DFT results

Task: estimate the r2SCAN molecular dynamics result for one impact of a neutral 5 eV Cl atom on amorphous SiO2 bearing F, in a rearranged configuration (incident along the normal, on a line that passes 0.56 Å from F 1.4 Å below the top and 0.92 Å from Si 2.3 Å below the top, slab at 0 K) (remark: not checked against measurements; the total energy wasn't well conserved; one trajectory, not a mean; a learned potential made the glass).
Answer: E_kin(reflected Cl) 1.17 eV and fraction of incident energy retained by the reflected Cl 23.4 %